First-principles data

We ran SevenNet-l3i5 (machine-learned potential) on substitutional Nb on the Zr site in ordered SrZr0.5Ti0.5O3 in I4/m, no. 87 (substitution level 1/4) and found that its energy of substitution is 2.04 eV. We ran PBE on the (010) surface of CoNiGeSi in Pmc21 (5.9 Å film) and found that its nearest-neighbor distance averaged over all atoms is 2.268 Å, its distance between the top and bottom atomic planes of the slab is 4.556 Å and its closest atom–atom distance is 2.231 Å. We ran SevenNet-0 (machine-learned potential) on neutral Pt on the Ru site in Pt4Ru in I4/mmm, no. 139 (25-site supercell, μ_Pt at the Pt-rich limit) and found that its energy of formation is 0.22 eV. When a (100) slab of tetragonal zirconium oxide (5.4 Å thick) is calculated with PBE (remark: doubtful: it includes the strain energy of another functional's geometry), the E_surf is 1.53 J m⁻². In experiments on ZrO2 (tetragonal, P42/nmc), the mean surface energy is 0.9 J/m² (powder, nanostructure, surface enthalpy, nanocrystalline, area from XRD crystallite size, oxide melt solution calorimetry). When a 2D sheet of ordered YCI0.5Br0.5 is calculated with PBEsol (remark: doubtful), the DOS near EF (about ±0.4 eV) is 0.238 states/eV per atom. We ran MACE-MPA-0 (machine-learned potential) on Fe2CoNi in P4/mmm and found that its Hill-averaged shear modulus GH is 50.17 GPa, its Young's modulus E in the Hill approximation is 135.5 GPa, its C11 is 256.8 GPa, its C12 is 50.70 GPa, its C13 is 136.6 GPa and its C33 is 199.1 GPa. We ran LDA on gamma-gallium(II) selenide in R3m, no. 160 (remark: doubtful: it includes the strain energy of another functional's geometry) and found that its formation energy per atom is -0.55 eV/atom. In experiments on GaSe (phase not stated), the formation enthalpy is -146.4 kJ/mol (298 K). We ran HSE06 on substitutional Hf on the Ta site (site 3 of 3) in O10Ta3V in Amm2, no. 38 (substitution level 1/9) and found that its theoretical largest energy gap near the Fermi level is 2.202 eV, its theoretical energy gap between occupied and unoccupied states is 0.957 eV, its total spin magnetic moment of the cell is 1 μ_B and its largest atomic spin magnetic moment is 0.261 μ_B. When a 2D sheet of S4SnV in P2/m, no. 10 (2-layer) is calculated with PBE+D3(BJ), the nearest-neighbor distance averaged over all atoms is 2.392 Å, the out-of-plane distance between the outermost atoms is 8.431 Å and the average spacing between adjacent layers is 5.514 Å. When InN4Sc2Y in I-4m2, no. 119 is calculated with HSEsol, the theoretical largest energy gap near the Fermi level is 1.694 eV and the theoretical energy gap between occupied and unoccupied states is 1.694 eV. We ran PBE on a neutral Fe vacancy defect (next to 4 Fe, 4 Pt and 4 Ta) in Fe3Pt3ScTa in P-4m2, no. 115 (-1% biaxial (001) strain, 32-atom supercell, elemental reference states) and found that its energy of formation is 1.62 eV. We ran PBEsol on a (110) slab of L10 CuNi (7.0 Å thick) and found that its nearest-neighbor distance averaged over all atoms is 2.429 Å, its distance between the top and bottom atomic planes of the slab is 5.262 Å and its closest atom–atom distance is 2.402 Å. When a (110) slab of Cd2Te3Zn in Cmc21, no. 36 (4.4 Å thick) is calculated with RPBE, the electron affinity χ is 2.70 eV. We ran SevenNet-0 (machine-learned potential) on ordered Sn0.5Ge0.5TiO4 in P3, no. 143 (remark: doubtful: the cell and its end members may not have kept one structure) and found that its energy of mixing ΔE_mix (reference states: GeTiO4 and SnTiO4, both in space group P312) is -2.037 meV per atom. We ran optB86b-vdW on a neutral H interstitial defect in ordered Mg0.5Zn0.5F2 in Cmmm, no. 65 (-2% biaxial strain in the (001) plane ({001} in the parent tetragonal cell), 24-atom supercell) and found that its theoretical largest energy gap near the Fermi level is 2.058 eV and its theoretical energy gap between occupied and unoccupied states is 1.435 eV. When a (110) slab of CoPd in Pmmm, no. 47 (4.2 Å thick) is calculated with PBEsol, the workfunction is 5.15 eV. We ran PBE on a 2D sheet of Hf2Se6Ti in R-3, no. 148 (2-layer) and found that its theoretical Eg is 0.00 eV. We ran r2SCAN+D3(BJ)-ATM on a (11-20) slab of ordered LiTa0.5Nb0.5O3 in R-3, no. 148 (7.7 Å thick) and found that its E_surf is 1.46 J m⁻². When a (10-11) slab of Co6Ge6Nb in P6/mmm, no. 191 (3.7 Å thick) is calculated with PBEsol, the nearest-neighbor distance averaged over all atoms is 2.303 Å, the distance between the top and bottom atomic planes of the slab is 3.764 Å and the closest atom–atom distance is 2.219 Å. When a neutral O vacancy defect (site 5 of 5) in MoO12Re3 in P4/mmm, no. 123 (32-atom supercell) is calculated with r2SCAN, the DOS near EF (about ±0.4 eV) is 0.254 states/eV per atom. We ran r2SCAN+rVV10 on a (10-10) slab of CGe3 in P63mc, no. 186 (6.2 Å thick) and found that its DOS near EF (about ±0.2 eV) is 0.455 states/eV per atom. We ran PBE on a (001) slab of C3Ta2Ti in Immm, no. 71 (18.8 Å thick) and found that its E_surf is 3.65 J m⁻². We ran HSE06 on a (11-20) slab of ordered Ga0.5Al0.5N in R3m, no. 160 (7.8 Å thick) and found that its valence band maximum below the vacuum level is 6.25 eV. When a neutral Mg vacancy defect in chalcopyrite MgP2Sn (32-atom supercell) is calculated with PBEsol (remark: doubtful: the moment doesn't fit the electron count, so bands are partly filled on this k-mesh), the total spin magnetic moment of the cell is 1.185 μ_B and the largest atomic spin magnetic moment is 0.251 μ_B.